PET-OMAD-S (machine-learned potential) gives a neutral Cu interstitial in Cu6SnO8 (space group Fm-3m) (30-atom cell, from the pure elements) a defect formation enthalpy ΔH_f of 2.06 eV.
rVV10 predicts that Cu substituting for Pt in a sheet of PtPdTe3S (1 in 4) (remark: doubtful) has an E_vac − E_F of 4.80 eV.
optB88-vdW gives a neutral H_{i} center in Cs5F4Cl (space group C2/m, monoclinic) (periodic cell with 30 atoms) (remark: doubtful: the moment doesn't fit the electron count, so bands are partly filled on this k-mesh) a total spin moment m_s of the cell of 0.750 Bohr magnetons and a max. atomic spin moment m_s of 0.024 Bohr magnetons.
PET-MAD-S 1.6 (machine-learned potential) gives a Pd_{Au} center (next to 7 Au and 3 In) in Au7In3 (space group P-3c1, trigonal) (1/42 substitution) an energy of substitution of -0.69 eV.
MACE-MPA-0 (machine-learned potential) predicts that NbVAl2 (space group P4/mmm, tetragonal) (remark: doubtful: the cell is unstable against strain in DFT) has a shear modulus (VRH average) of 52.52 GPa, a polycrystalline Young's modulus (Hill) of 142.8 GPa, a single-crystal elastic constant C11 of 195.4 GPa, a single-crystal elastic constant C12 of 178.3 GPa, a single-crystal elastic constant C13 of 130.4 GPa and a single-crystal elastic constant C33 of 254.6 GPa.
GGA-PBEsol predicts that AuNi5Se8 (space group F-43m, cubic) has an electronic density of states near the Fermi level (within about 0.4 eV) of 0.615 states/eV per atom.
r²SCAN gives a (100)-oriented SnPtO4 surface (space group Cmmm, orthorhombic) (thickness t = 16.3 Å) an E_vac − E_F of 7.10 eV.
HSE gives Rb substituting for Cs in CsK2Sb (space group Fm-3m) (1 in 8) a theoretical largest spacing between adjacent energy levels near the Fermi level of 1.526 eV and a theoretical HOMO-LUMO gap of 1.526 eV. As measured, CsK2Sb (cubic, Fm-3m) has a band gap of 1.0 eV (p-type photocathode).
r2SCAN+D3(BJ) predicts that a two-dimensional crystal of ThSe2Cl2 (space group C2/m, monoclinic) (number of layers: 1) has an EA of 3.95 eV.
rVV10 predicts that a neutral V_{I} center (site 1 of 2) in LaI2 (space group Cm, monoclinic) (periodic cell with 36 atoms) has an electronic density of states near the Fermi level (within about 0.4 eV) of 0.897 states/eV per atom.
r²SCAN gives the (110) surface of HfTiCoIn (space group P4mm) (8.4 Å film) (remark: doubtful: it includes the strain energy of another functional's geometry) a γ_surf of 1.49 J/m².
GGA-PBEsol gives FrLiHgSe2 (space group I-4m2) an average volume per atom of 28.2 Å^3/atom.
GGA-PBEsol gives Mg4Au3As (space group R-3m, rhombohedral) (remark: without LO-TO splitting) a highest phonon wavenumber at q = 0 (without LO–TO splitting) of 250 cm⁻¹.
optB88-vdW predicts that TaMo3C2N2 (space group P-6m2, hexagonal) has an electronic density of states near the Fermi level (within about 0.2 eV) of 0.253 states/eV per atom.
r²SCAN predicts that RuRhCo2Ni (space group Cm, monoclinic) has a mass density of 10.41 g/cc, a mean distance to the closest neighbouring atom of 2.526 angstrom, a cell length a of 8.055 angstrom, a b-axis length of 3.669 angstrom, a lattice parameter c of 5.697 angstrom and a β (conventional cell) of 133.9 °.
HSE gives a Cd_{In} center in Ba2In2O5 (space group P4/mmm, tetragonal) (1/8 substitution) a theoretical HOMO-LUMO gap of 0.000 eV.
GGA-PBEsol gives a neutral In_{Rh} center in RhCu2In (space group I-4m2, tetragonal) (periodic cell with 32 atoms) an electronic density of states near the Fermi level (within about 0.4 eV) of 0.381 states/eV per atom.
r²SCAN predicts that Pt2Cu2Al (space group R-3m, rhombohedral) has an electronic density of states near the Fermi level (within about 0.4 eV) of 0.550 states/eV per atom.
HSE gives a (100)-oriented Ta4AlGe surface (space group I422, tetragonal) (thickness t = 9.4 Å) (remark: doubtful: it includes the strain energy of another functional's geometry) a γ_surf of 2.93 J/m².
GGA-PBEsol gives a (11-20)-oriented Si3C surface (space group P-6m2, hexagonal) (thickness t = 6.8 Å) a γ_surf of 0.51 J/m².
r²SCAN gives a neutral v_{Mo} center in ZrV4Mo (space group F-43m, cubic) (periodic cell with 24 atoms) a greatest distance moved by any host atom of 0.137 angstrom.
r2SCAN+SOC predicts that a neutral V_{Pt} center (site 4 of 4) in Ca3LaPt8 (space group P1, triclinic) (periodic cell with 36 atoms) has an electronic density of states near the Fermi level (within about 0.4 eV) of 0.561 states/eV per atom.
HSE gives Cl substituting for O in a sheet of NiO2 (1 in 24) (remark: doubtful) a valence band maximum below the vacuum level of 8.20 eV.
HSE gives the (11-20) surface of NiSnBi (space group R-3m) (8.5 Å film) (remark: doubtful: it includes the strain energy of another functional's geometry) a γ_surf of 0.72 J/m².
GGA-PBEsol predicts that a neutral V_{Ag} center (site 2 of 3) in Ag3Te (space group C2/m, monoclinic) (periodic cell with 32 atoms) has an electronic density of states near the Fermi level (within about 0.4 eV) of 0.226 states/eV per atom.
r²SCAN predicts that the (101) surface of Zr4AuGa (space group P4/mcc) (4.2 Å film) has an E_vac − E_F of 3.70 eV.
optB88-vdW gives Ti2WTa2C5 (space group R3m, rhombohedral) an electronic density of states near the Fermi level (within about 0.4 eV) of 0.317 states/eV per atom.
HSE predicts that a neutral V_{Sr} center (site 3 of 3) in Sr4Bi2O (space group P21/m, monoclinic) (periodic cell with 28 atoms) has a theoretical largest spacing between adjacent energy levels near the Fermi level of 0.753 eV and a theoretical HOMO-LUMO gap of 0.753 eV.
DD-r2SCANH gives a Cd_{La} center in La2W3O12 (space group C2/c, monoclinic) (1/4 substitution) a theoretical HOMO-LUMO gap of 3.938 eV, a total spin moment m_s of the cell of 1 Bohr magnetons and a max. atomic spin moment m_s of 0.733 Bohr magnetons.
GGA-PBEsol gives tetragonal zircon BiVO4 (space group I41/amd) a mass density of 6.297 g/cc, a mean distance to the closest neighbouring atom of 1.825 angstrom, a cell length a of 7.304 angstrom, a lattice parameter c of 6.405 angstrom and a mean nearest-neighbour (NN) distance of bismuth for a coordination number of 8 of 2.439 angstrom. Measurements on it find a density of 6.25 g/cm³ (dreyerite, X-ray) and a = 7.303, c = 6.458 Å (dreyerite, zircon type).
PET-OMat-S (machine-learned potential) predicts that Co substituting for Hf in Hf2Si (space group I4/mcm) (1 in 16) has an energy of substitution of 2.09 eV.
mBEEF gives Mg2Er (space group P63/mmc) a theoretical bandgap of 0.00 eV.